{"formula": "Mo8Rh4AlNi3", "sg": "I4/mmm", "xc": "PET-OMat-S (machine-learned potential)", "bulk elastic modulus [GPa]": 225}
{"formula": "N2 O1 Zr8", "sg": "C2/m", "case": "(010) face, t_film = 3.8 Å", "xc": "HSE12s", "remark": "doubtful: it includes the strain energy of another functional's geometry", "surface energy σ [J m-2]": 2.2}